Computed values

Task: estimate the GGA-PBEsol result for TiNi2Si2 (space group P4/nmm, no. 129).
Answer: lowest optical phonon frequency at Γ (imaginary shown as negative) 99.89 cm-1

Task: estimate the BEEF-vdW result for the (10-10) surface plane of Au2In6Sn (space group P-3m1, no. 164) (16.1 Å film).
Answer: work function Φ 4.24 eV

Task: estimate the OFR2 result for substitutional Br on the S site (site 3 of 3) in La3TiAlS7 (space group P63, no. 173) (1 in 14).
Answer: electronic DOS in a window of about ±0.4 eV centered on the Fermi energy 0.160 states/eV per atom, M_tot per cell 4.999 μ_B and highest spin moment of any atom 1.423 μ_B

Task: estimate the MS-PBEl result for substitutional vanadium on the Mo site in MoNi5 (space group F-43m, no. 216) (25% V).
Answer: electronic DOS in a window of about ±0.4 eV centered on the Fermi energy 0.951 states/eV per atom

Q: What does PET-OMat-S (machine-learned potential) give for the (010) surface plane of Cd3ZnSe3Te (space group Cm, no. 8) (4.3 Å film)?
A: The surface energy γ is 0.17 J/m^2.

Task: estimate the HSE result for substitutional Cr on the Al site in L10 titanium aluminide (1 in 16).
Answer: substitution energy 2.27 eV

Q: What does r²SCAN give for the (001) surface plane of r-TiAl2 (18.1 Å film)?
A: The work function Φ is 4.34 eV.

Task: estimate the GGA-PBEsol result for ScCuGa2 (space group Cmcm, no. 63).
Answer: electronic DOS in a window of about ±0.2 eV centered on the Fermi energy 0.427 states/eV per atom, isotropic shear modulus μ (Hill approximation) 60.36 GPa, VRH Young's modulus 152.1 GPa, ν_VRH 0.260, polycrystalline longitudinal sound velocity 5.310 km s⁻¹ and polycrystalline transverse sound velocity 3.023 km s⁻¹

Task: estimate the r2SCAN+SOC result for the (100) surface plane of PtSnS (space group Pca21, no. 29) (9.2 Å film) (remark: doubtful: it includes the strain energy of another functional's geometry).
Answer: surface energy γ 1.12 J/m^2

Task: estimate the SevenNet-l3i5 (machine-learned potential) result for Ti8C4NO3 (space group R-3m, no. 166).
Answer: isotropic shear modulus μ (Hill approximation) 109.2 GPa, VRH Young's modulus 279.9 GPa, C11 369.9 GPa, C12 151.5 GPa, C13 130.1 GPa and C33 360.8 GPa

Task: estimate the GGA-PBEsol result for substitutional Ag on the Cu site (site 1 of 2) in SrCu3O4 (space group Cmmm, no. 65) (1 in 12).
Answer: electronic DOS in a window of about ±0.4 eV centered on the Fermi energy 0.340 states/eV per atom, spin polarization around the Fermi energy 0.84 % and highest spin moment of any atom 0.062 μ_B

Q: What does AM05 give for substitutional Sn on the Mg site in Ba3MgO (space group Pm-3m, no. 221) (1 in 8) (remark: doubtful: it includes the strain energy of another functional's geometry)?
A: The substitution energy is -1.83 eV.

Task: estimate the TM result for substitutional Ti on the vanadium site in Ca3VN3 (space group Cmcm, no. 63) (1 in 4).
Answer: M_tot per cell 1 μ_B and highest spin moment of any atom 0.408 μ_B

Q: What does r²SCAN give for a neutral Al-on-Co antisite in CoAl3 (space group P42/mnm, no. 136) (32-atom cell)?
A: The mean radial displacement of the defect's first coordination shell (positive outward) is 0.129 Å and the largest displacement of a host atom is 0.402 Å.

Task: estimate the WC result for Hf5Ru4In (space group P4/mmm, no. 123).
Answer: computed energy band gap 0.00 eV

Task: estimate the r²SCAN result for the (110) surface plane of LaYAg2 (space group Fm-3m, no. 225) (13.0 Å film).
Answer: work function Φ 3.00 eV